DFT results

Crystal; Space group; Theory; Optical dielectric constant (real part, 633 nm); Imaginary part of the dielectric constant at a wavelength of 633 nm
Y2Pd6Si; Fm-3m; DFT (r2SCAN); 3.6; 18
MgV4GaC2; P-6m2; DFT (r2SCAN); 3.6; 21
Y3Sb2As; P-3m1; r2SCAN+rVV10; 10; 11
La2NiGa7; P4mm; DFT (r2SCAN); -2.3; 26
Sc7As2Te2; Imm2; DFT (r2SCAN); 3.0; 11
Ti7NbN8; Fm-3m; DFT (r2SCAN); -12; 2.5
Hf5Rh6In; Immm; DFT (r2SCAN); 1.8; 14
TiVMo2; P4/mmm; DFT (r2SCAN); -1.2; 24
Sc5Cu2Bi; I4/mcm; DFT (r2SCAN); -1.2; 11
Y2Ir4Ge3Si; P-4m2; DFT (r2SCAN); -0.29; 16
SrAu4Al8Si; I4/mmm; DFT (r2SCAN); -0.12; 7.3
La2Ru2I; P63/mmc; r2SCAN+rVV10; 6.8; 15
Ba2Pt5Cu5; Pmmm; DFT (r2SCAN); 0.90; 28
shandite-type Ni3Pb2Se2; R-3m; DFT (r2SCAN); 6.7; 19
VMnRu; I4mm; DFT (r2SCAN); 6.7; 39
Nb3AlN; Cmcm; DFT (r2SCAN); 3.0; 25
LaCuAs2; I4/mmm; DFT (r2SCAN); 5.9; 11
ZrTi3Sb4; R3; DFT (r2SCAN); 5.6; 19
ZrNiSiP; P4/nmm; DFT (r2SCAN); -0.10; 19
Y2Cu4Ga3Sn; P-4m2; DFT (r2SCAN); -5.8; 13
CaYCu10; Pmmm; DFT (r2SCAN); -9.6; 9.5
MnNi4Au; F-43m; DFT (r2SCAN); -7.8; 19
Zr3TiIn; Cmcm; DFT (r2SCAN); -4.0; 22
Zr3NiPt2Zn3; P-62m; DFT (r2SCAN); -1.8; 28
Hf2CuAs3; P-4m2; DFT (r2SCAN); 1.5; 18
YRu4Si2; P42/mnm; DFT (r2SCAN); 3.1; 34
PuSb (plutonium monoantimonide); P4/mmm; r2SCAN+rVV10; 0.62; 19
ordered Mg1.5Zn3.5Au2; C2/m; DFT (r2SCAN); -17; 22
WRuIr2; Cmcm; DFT (r2SCAN); 18; 34
Mg5AgAu4; P4/mmm; DFT (r2SCAN); -29; 15
Ni2Cu3Al3; P-62m; DFT (r2SCAN); -6.3; 24
TaNb14Ir; Cmmm; DFT (r2SCAN); -7.6; 25